crystal	symmetry	case	measured	functional	remark	result
Ba3AsCl3	Pm-3m	-	-	N12	-	lowest zone-centre optic mode frequency (negative when imaginary) 15.18 cm⁻¹; extraordinary minus ordinary refractive index 0.000
TiNi2	Fd-3m	-	-	DFT (PBEsol)	-	average volume per atom 12.1 Å3/atom
Zr2TiS3Se3	R3	-	-	MS-B86bl	doubtful: it includes the strain energy of another functional's geometry	formation energy from the elements -1.34 eV per atom
Cs2TlInI4	P2/m	-	-	DFT (LDA)	-	average volume per atom 44.6 Å3/atom
ScCuCoGa	F-43m	lattice fixed to that of ScIrCoGa	-	DFT (r2SCAN)	without LO-TO splitting	highest phonon wavenumber at q = 0 (without LO–TO splitting) 285 cm⁻¹
Zr3O	R-3c	-	-	MS0	-	calculated bandgap energy 0.00 eV
Hf2V3Cr	R-3m	-	-	HSE12s	-	calculated bandgap energy 0.00 eV
SnClBr3	Cc	-	-	B1WC	-	calculated bandgap energy 2.71 eV
NbWB2	Amm2	-	-	DFT (r2SCAN)	-	average volume per atom 10.8 Å3/atom
Na4BeAs2	R-3m	-	-	SevenNet-l3i5 (machine-learned potential)	-	formation energy from the elements -0.41 eV per atom
TaTiCN	P-6m2	lattice fixed to that of TaWCN	-	DFT (PBEsol)	doubtful	bulk resistivity at room temperature 84.9 μΩ-cm
Cs2Pb2I3Cl2Br	Amm2	-	-	B3LYP	-	calculated bandgap energy 2.74 eV
MoN2	P-6m2	-	-	PBEsol+DMFT	-	maximum dynamically screened moment of a d shell in the paramagnetic state 0.000 μB; largest instantaneous d-electron local moment 1.664 μB
CoRh2Ni3Zn6	Immm	-	-	DFT (LDA)	-	N(E) within ~0.4 eV of E_F 0.601 states/eV per atom
fct CoPt	-	+2% [001] uniaxial strain	-	SevenNet-l3i5 (machine-learned potential)	-	strain energy 2.901 meV/atom; uniaxial stress (+ tensile, − compressive) 3.512 GPa
VPSe	Immm	-	-	DFT (PBEsol)	-	formation energy from the elements -0.66 eV per atom
AgCuPbSiTe4	I-4	-	-	PET-OMat-S (machine-learned potential)	-	C44 4.73 GPa; ν (Hill average) 0.437; aggregate compressional wave velocity V_P 2.700 km s⁻¹; polycrystalline shear wave velocity 0.902 km s⁻¹; elastic-constant Debye temperature T_D 95.93 K
GaAl3N3As	Cm	at 4 GPa	-	DFT (r2SCAN)	-	lowest zone-centre optic mode frequency (negative when imaginary) 109.8 cm⁻¹
Ag10CoNi	I4/mmm	-	-	DFT (r2SCAN)	-	N(E) within ~0.4 eV of E_F 0.392 states/eV per atom; spin polarization near the Fermi level -25.62 %; largest atomic spin magnetic moment 1.996 μB
CsCaSb	P4/nmm	lattice fixed to that of CsSrSb	-	DFT (r2SCAN)	-	mean distance to the closest neighbouring atom 3.551 Å; ⟨d_NN⟩ (Ca site, 4-fold coordination) 3.245 Å
double perovskite Ba2ScNbO6	Fm-3m	-	-	hybrid DFT (HSE06)	without LO-TO splitting	highest phonon wavenumber at q = 0 (without LO–TO splitting) 811 cm⁻¹
LaPdSn	P-62m	+4.5% uniaxial strain along [11-20], other dimensions held	-	DFT (r2SCAN)	-	N(E) within ~0.2 eV of E_F 0.284 states/eV per atom; strain energy 18.14 meV/atom; uniaxial stress (+ tensile, − compressive) 5.111 GPa
chalcopyrite CdSnSb2	-	(100) biaxial strain, ε = +1.2%	-	optB88-vdW	-	calculated bandgap energy 0.00 eV
HgZn3Se2Te2	P3m1	-	-	DFT (LDA)	-	average volume per atom 26.1 Å3/atom
Hf3ScTi4P4	I4mm	-	-	DFT (PBEsol)	-	N(E) within ~0.4 eV of E_F 0.542 states/eV per atom
CePdBi	P63/mmc	-	-	HISS	-	average volume per atom 25.9 Å3/atom
BaCuYSe3	P21/m	-	-	hybrid DFT (HSE06)	-	calculated minimum vertical band gap 1.459 eV
Bi3S3Se2	I4/mmm	-	-	rVV10	without LO-TO splitting	highest phonon wavenumber at q = 0 (without LO–TO splitting) 450 cm⁻¹
AlB2P3	P3m1	at 12 GPa	-	DFT (LDA)	without LO-TO splitting	highest phonon wavenumber at q = 0 (without LO–TO splitting) 797 cm⁻¹
MgSc2Au	P4/mmm	-	-	SCAN+rVV10	-	N(E) within ~0.2 eV of E_F 0.705 states/eV per atom; mean carrier speed at the Fermi energy 3.959 10⁵ m/s
CaYSe2	P4/mmm	-	-	MACE-MPA-0 (machine-learned potential)	-	lowest zone-centre optic mode frequency (negative when imaginary) 79.43 cm⁻¹
rock-salt BaO	-	(001) biaxial strain, ε = +2.4%	unstrained BaO (Fm-3m): band gap 3.8 eV	optB88-vdW	-	calculated bandgap energy 1.99 eV